Mo(321) with adsorbed Mo(CH2CHCH2)(CO); r2SCAN+rVV10//rev-vdW-DF2 (remark: the same calculation in rev-vdW-DF2 missed its lab check); energy of formation from Mo(s), CH4(g), H2O(g) and H2(g): 1.87 eV
gas-phase dissociative electron attachment e⁻ + InMe2(SiH3) → InMe2⁻ + SiH3; r2SCAN-D4//ωB97X-D3(BJ) (remark: not checked against measurements); thermochemical threshold E_th(0 K): 1.29 eV
gaseous AlH2(NCMe), name: (acetonitrile)dihydridoaluminium; ωB97M-V//ωB97X-D3(BJ) (remark: not checked against measurements); adiabatic ionisation energy: 5.38 eV
C in Fd-3m, H on C's site, with the pure elements as reservoirs; rev-vdW-DF2 with HSE06 band edges (remark: not checked against measurements); formation energy (E_F = E_g/2): 5.31 eV; most stable charge state with the Fermi level at midgap: -1 e
hcp Ru in P63/mmc, (10-11) top surface, current in that plane and perpendicular to [-12-10], single crystal with fully diffuse surfaces; r2SCAN + a Boltzmann size-effect model (remark: not checked against measurements); resistivity of a 5 nm wide square wire at 295 K: 14.1 μΩ-cm; resistivity of a 10 nm wide square wire at 295 K: 9.95 μΩ-cm; resistivity of a 20 nm wide square wire at 295 K: 7.85 μΩ-cm
(111) face of Si with one Si–H bond per top-layer atom, ordered monolayer of the alkene C13H26 (Si-H* + R-CH=CH2 → Si-CH2CH2R*, R = undecyl), areal density 3.91 nm⁻², 2-molecule supercell; rev-vdW-DF2 (remark: this kind of calculation missed its lab check; such changes were mostly too negative); WF shift vs. uncoated substrate (flat-band vacuum-level step): -0.65 eV
gas-phase electron-impact dissociative ionization e + Al(GeH3)Cl2 → AlCl2⁺ + GeH3 + 2e; PBE0-D3(BJ)//ωB97X-D3(BJ) (remark: not checked against measurements); thermochemical threshold E_th(0 K): 10.81 eV
a-Ga-Zn-O (Ga:Zn = 1:5) containing an H_i defect, charge state -1, H bonded to Ga (1.61 Å) and Zn (1.96 Å), closest O 2.46 Å away from H; r2SCAN meta-GGA (remark: a learned potential made the glass; this method's wavenumbers just missed their lab check); top harmonic frequency among the H vibrations: 1710 1/cm; H Bader charge: -0.45 e
BN in F-43m, No. 216, point defect H_i, lowest formation energy configuration for each q; HSE06 hybrid DFT (remark: a charge isn't stable at this strain; not checked against measurements); (+1/0) charge transition level above the VBM at -1.5% hydrostatic volume change: 4.002 eV; thermodynamic transition level +1/0 above the valence band edge for -2% biaxial strain on (001), in the most stable defect orientation: 4.005 eV
amorphous Si3N4 film surface with NH2 and NH site densities of 4.3 and 4.3 nm⁻², respectively, reaction N-H* + MoO2Cl2 → N-MoO2Cl* + HCl at a full inhibitor layer of hexafluoroacetylacetone (enol) (bound by Hhfac + NH2* → C5HO2F6* + NH3; 1.7 per nm²), less one molecule per cell,, at a gas pressure of 10 Pa, in a 1.16 nm² simulation cell; transition-state theory on r2SCAN+rVV10 (remark: not checked against measurements; from a constrained structure, not a true saddle; its edge-sharing tetrahedra may be unusually reactive; one patch of a glass that a learned potential made; the slab has a lower form; with estimated vibrations); log₁₀ of the net reaction rate per surface site (s⁻¹) at 250 °C, side reactions ignored: -0.5; log₁₀ of the net reaction rate per surface site (s⁻¹) at 400 °C, side reactions ignored: -0.5; log₁₀ of the net reaction rate per surface site (s⁻¹) at 550 °C, side reactions ignored: -0.4
TaC in Fm-3m, No. 225, vacancy-assisted Ni migration, substituting for Ta, as a complex with a vacant Ta site; HSE06 on r2SCAN geometries (remark: not checked against measurements; a lower path may be missing; a hybrid on so coarse a k-mesh is unreliable in a metal; activation energies built on it missed their lab check); activation energy for migration in three dimensions: 4.86 eV
ion-pair production in the gas phase (e + W(O)H → WO⁺ + H⁻ + e); CCSD(T)//ωB97X-D3(BJ) (remark: not checked against measurements; some of this molecule's thresholds have a large triples correction); thermochemical threshold E_th(0 K): 9.82 eV